First-principles data

According to harmonic transition-state theory on rev-vdW-DF2, H2O* + I* → HI* + OH* on the Si-terminated PtSi(011) surface (b < a < c) (remark: this method missed its lab check on barriers) has a log10 of the forward rate constant in s⁻¹ (200 °C, per site at unit coverages) of 9.4, a log10 of the forward rate constant in s⁻¹ (300 °C, per site at unit coverages) of 9.9, a log10 of the forward rate constant in s⁻¹ (400 °C, per site at unit coverages) of 10.3 and a log10 of the backward rate constant in s⁻¹ (300 °C, per site at unit coverages) of 11.2.

At the harmonic transition-state theory on optB88-vdW//rev-vdW-DF2 level, the reaction cyclo[C(CH2CH2)CHCHCHCHCH]* → cyclo[C(CHCH2)CHCHCHCHCH]* + H* on Ru(10-15) (remark: the same calculation in rev-vdW-DF2 missed its lab check on barriers) shows a log10 of the forward rate constant in s⁻¹ (200 °C) of 8.8, a log10 of the forward rate constant in s⁻¹ (300 °C) of 9.5, a log10 of the forward rate constant in s⁻¹ (400 °C) of 10.1 and a log10 of the backward rate constant in s⁻¹ (300 °C, per site at unit coverages) of 2.5.

At the harmonic transition-state theory on RPBE//rev-vdW-DF2 level, Al–C2H5 bond cleavage in adsorbed Al(C2H5), giving Al* + C2H5*, on Al/Ni-terminated NiAl(110) shows a log10 of the forward rate constant in s⁻¹ (200 °C) of -7.1, a log10 of the forward rate constant in s⁻¹ (300 °C) of -3.8, a log10 of the forward rate constant in s⁻¹ (400 °C) of -1.4 and a log10 of the backward rate constant in s⁻¹ (300 °C, per site at unit coverages) of 9.4.

According to harmonic transition-state theory on RPBE//rev-vdW-DF2, NH3* → NH2* + H* on Rh(111) already carrying 6.0 × 10¹⁴ NH/cm² (cell cross-section 1.01 nm^2) has a log10 of the forward rate constant in s⁻¹ (200 °C) of 1.2, a log10 of the forward rate constant in s⁻¹ (300 °C) of 3.2, a log10 of the forward rate constant in s⁻¹ (400 °C) of 4.6, a log10 of the backward rate constant in s⁻¹ (300 °C, per site at unit coverages) of 6.2 and a log10 of the reaction probability per collision from the gas (300 °C, if the layer doesn't block it) of -12.6.

According to harmonic transition-state theory on optB88-vdW//rev-vdW-DF2, the reaction MoO2(acac)2* → MoO2(CH3C(O)CC(CH3)O)(acac)* + H* on Mo(110) (acac: acetylacetonate) (remark: the same calculation in rev-vdW-DF2 missed its lab check on barriers) has a log10 of the forward rate constant in s⁻¹ (200 °C) of 6.9, a log10 of the forward rate constant in s⁻¹ (300 °C) of 7.9, a log10 of the forward rate constant in s⁻¹ (400 °C) of 8.7 and a log10 of the reaction probability per collision from the gas (300 °C) of 0.0.

According to harmonic transition-state theory on rev-vdW-DF2, BH3(ads) → BH2(ads) + H(ads) on the Ir(111) surface (remark: this method missed its lab check on barriers; the saddle is mainly another motion than the bond's breaking; further bonds break past the saddle) has a log10 of the forward rate constant in s⁻¹ (200 °C) of 12.9, a log10 of the forward rate constant in s⁻¹ (300 °C) of 13.0, a log10 of the forward rate constant in s⁻¹ (400 °C) of 13.0, a log10 of the backward rate constant in s⁻¹ (300 °C, per site at unit coverages) of 12.4 and a log10 of the reaction probability per collision from the gas (300 °C) of 0.0.

According to harmonic transition-state theory on optB88-vdW//rev-vdW-DF2, the reaction Nb(CH3)3Cl2* + Si* → Nb(CH3)3Cl* + SiCl* on Si-terminated NbSi2(10-12) (remark: the same calculation in rev-vdW-DF2 missed its lab check on barriers; the saddle has no imaginary mode on a rigid slab) has a log10 of the forward rate constant in s⁻¹ (200 °C, per site at unit coverages) of 5.6, a log10 of the forward rate constant in s⁻¹ (300 °C, per site at unit coverages) of 6.8, a log10 of the forward rate constant in s⁻¹ (400 °C, per site at unit coverages) of 7.6 and a log10 of the backward rate constant in s⁻¹ (300 °C, per site at unit coverages) of 2.4.

At the harmonic transition-state theory on r2SCAN+rVV10//rev-vdW-DF2 level, the reaction Ir(CH3CH(CH2)CH3)(CO)3* → Ir(CH3C(CH2)CH3)(CO)3* + H* on Al/Ir-terminated IrAl(110) (remark: the same calculation in rev-vdW-DF2 missed its lab check on barriers; further bonds break past the saddle) shows a log10 of the forward rate constant in s⁻¹ (200 °C) of 6.7, a log10 of the forward rate constant in s⁻¹ (300 °C) of 7.8, a log10 of the forward rate constant in s⁻¹ (400 °C) of 8.7 and a log10 of the backward rate constant in s⁻¹ (300 °C, per site at unit coverages) of 4.5.

According to harmonic transition-state theory on r2SCAN+rVV10//rev-vdW-DF2, CNH(a) → CN(a) + H(a) on CoSi(100)-Co/Si (remark: the same calculation in rev-vdW-DF2 missed its lab check on barriers; the slab's lower magnetic state isn't used) has a log10 of the forward rate constant in s⁻¹ (200 °C) of 0.8, a log10 of the forward rate constant in s⁻¹ (300 °C) of 2.7, a log10 of the forward rate constant in s⁻¹ (400 °C) of 4.0 and a log10 of the backward rate constant in s⁻¹ (300 °C, per site at unit coverages) of 6.3.

According to harmonic transition-state theory on optB88-vdW//rev-vdW-DF2, Al(C2H5)F(a) → Al(C2H5)(a) + F(a) on CoAl(110)-Al/Co (remark: the same calculation in rev-vdW-DF2 missed its lab check on barriers) has a log10 of the forward rate constant in s⁻¹ (200 °C) of 6.2, a log10 of the forward rate constant in s⁻¹ (300 °C) of 7.4, a log10 of the forward rate constant in s⁻¹ (400 °C) of 8.2 and a log10 of the backward rate constant in s⁻¹ (300 °C, per site at unit coverages) of 12.2.

At the harmonic transition-state theory on r2SCAN+rVV10//rev-vdW-DF2 level, CCCCC* → CCCC* + C* on Si-terminated TiSi2(111) in the C54 structure (remark: the same calculation in rev-vdW-DF2 missed its lab check on barriers; the surface itself rearranges; the barrier may be too low, as DFT didn't follow the whole path) shows a log10 of the forward rate constant in s⁻¹ (200 °C) of -2.6, a log10 of the forward rate constant in s⁻¹ (300 °C) of 0.2, a log10 of the forward rate constant in s⁻¹ (400 °C) of 2.1 and a log10 of the backward rate constant in s⁻¹ (300 °C, per site at unit coverages) of 4.0.

At the harmonic transition-state theory on r2SCAN+rVV10//rev-vdW-DF2 level, the reaction CNH* → NH* + C* on Ni(111) (remark: the same calculation in rev-vdW-DF2 missed its lab check on barriers) shows a log10 of the forward rate constant in s⁻¹ (200 °C) of -4.4, a log10 of the forward rate constant in s⁻¹ (300 °C) of -1.7, a log10 of the forward rate constant in s⁻¹ (400 °C) of 0.3 and a log10 of the backward rate constant in s⁻¹ (300 °C, per site at unit coverages) of 0.9.